DFT results

RhZrAs (space group Pnma, orthorhombic) was studied in r2SCAN, where its ρ equals 9.02 g/cm3, its formation energy ΔE_cp relative to the most competing phases equals -123 meV atom⁻¹, its E_coh equals 5.82 eV per atom and its DOS at E_F equals 0.07 per eV per atom.

PbFCl-type lanthanum fluoride selenide was studied in r2SCAN+rVV10, where its ρ equals 6.44 g/cm3, its formation energy ΔE_cp relative to the most competing phases equals -19 meV atom⁻¹ and its E_coh equals 5.98 eV per atom.

Within r2SCAN, CsLi2O3H3 (space group P21/m, monoclinic) is found to have a ρ of 3.22 g/cm3, a formation energy ΔE_cp relative to the most competing phases of -22 meV atom⁻¹ and an E_coh of 3.74 eV per atom.

Within r2SCAN, Bi2KRbO6 (space group C2, monoclinic) is found to have a ρ of 5.80 g/cm3, a formation energy ΔE_cp relative to the most competing phases of 62 meV atom⁻¹ and an E_coh of 3.54 eV per atom.

Re2La (space group Fd-3m, cubic) was studied in PBE, where its ρ equals 14.04 g/cm3, its formation energy ΔE_cp relative to the most competing phases equals 166 meV atom⁻¹, its E_coh equals 6.47 eV per atom and its DOS at E_F equals 1.30 per eV per atom.

U2RhHg2 (space group I4/mmm) was studied in r2SCAN, where its ρ equals 14.41 g/cm3, its formation energy ΔE_cp relative to the most competing phases equals 145 meV atom⁻¹, its E_coh equals 3.65 eV per atom and its DOS at E_F equals 1.07 per eV per atom.

Within r2SCAN+rVV10, BiPdSr (space group Pnma, orthorhombic) is found to have a ρ of 8.59 g/cm3, a formation energy ΔE_cp relative to the most competing phases of -25 meV atom⁻¹, an E_coh of 3.81 eV per atom and a DOS at E_F of 0.56 per eV per atom.

GaAlAsI (space group Cmcm) was studied in r2SCAN+rVV10, where its ρ equals 4.40 g/cm3, its formation energy ΔE_cp relative to the most competing phases equals 122 meV atom⁻¹, its E_coh equals 3.22 eV per atom and its DOS at E_F equals 0.13 per eV per atom.

Within r2SCAN+rVV10, double perovskite cesium sodium scandium chloride is found to have a ρ of 3.22 g/cm3, a formation energy ΔE_cp relative to the most competing phases of -29 meV atom⁻¹ and an E_coh of 3.96 eV per atom.

Al2ZnSe3S (space group R-3m, rhombohedral) was studied in r2SCAN+rVV10, where its ρ equals 4.57 g/cm3, its formation energy ΔE_cp relative to the most competing phases equals 30 meV atom⁻¹ and its E_coh equals 3.91 eV per atom.

Zn4LiPo5 (space group I-4, tetragonal) was studied in r2SCAN+rVV10, where its ρ equals 7.04 g/cm3, its formation energy ΔE_cp relative to the most competing phases equals 69 meV atom⁻¹, its E_coh equals 2.35 eV per atom and its DOS at E_F equals 0.37 per eV per atom.

TlBiO2 (space group I-4) was studied in r2SCAN+rVV10, where its ρ equals 8.07 g/cm3, its formation energy ΔE_cp relative to the most competing phases equals 107 meV atom⁻¹ and its E_coh equals 3.65 eV per atom.